[r²SCAN+rVV10] EuBr2·6H2O (P321): net magnetic moment = 0.3 μB per atom
[r²SCAN+rVV10] Cs2RbAlCl6 (Fm-3m): distance to the next valence band = 0.00 eV
[r2SCAN meta-GGA] TaNb3Mo (P-1): calculated band gap = 0.0 eV
[r2SCAN meta-GGA] ThAl (Cmcm): states at Fermi level with spin-orbit coupling = 0.67 per eV per atom